| Compound | Space group | System | Method | Remark | Result |
|---|---|---|---|---|---|
| Ti2Pd3 | Cmcm | (110) surface, 8.9 Å film | DFT (r2SCAN) | - | γ_surf 1.85 J/m^2 |
| ordered MoSSe0.5Te0.5 | C2/m, No. 12 | - | r²SCAN+D3(BJ) | - | formation enthalpy -0.78 eV per atom |
| Fe2Co3Ge | P-3m1, No. 164 | neutral germanium monovacancy (V_{Ge}), 36-atom supercell | r²SCAN+rVV10 | doubtful | near-Fermi-level density of states (DOS, window half-width ≈ 0.4 eV) 0.331 states/eV per atom; spin polarization around the Fermi energy 1.35 %; total spin moment per cell 62.48 Bohr magnetons |
| Sc9HfAl2 | P4/mmm, No. 123 | - | DFT (r2SCAN) | - | unit-cell parameter a 4.455 Å; unit cell dimension c 13.62 Å |
| ScZr2Ni2 | P4/mbm | (100) surface, 3.6 Å film | hybrid DFT (HSE06) | - | near-Fermi-level density of states (DOS, window half-width ≈ 0.2 eV) 0.791 states/eV per atom |
| Cs2PdH6 | Fm-3m, No. 225 | - | DFT (PBEsol) | - | B0 14 GPa |
| Rb2AgCrCl6 | R-3 | Se substituting for Cl, 1 in 18 | DFT (r2SCAN) | doubtful | unit-cell parameter a 7.133 Å; unit cell dimension c 17.58 Å; mean dopant–neighbour distance over the 2 closest atoms 2.491 Å; relative variation of the volume per atom 1.150 % |
| Au4Ag5InSn2 | P3m1 | Ga substituting for Sn (site 1 of 2), 1 in 8 | DFT (r2SCAN) | - | unit-cell parameter a 3.066 Å; unit cell dimension c 28.18 Å; mean dopant–neighbour distance over the 12 closest atoms 2.997 Å; relative variation of the volume per atom -0.937 % |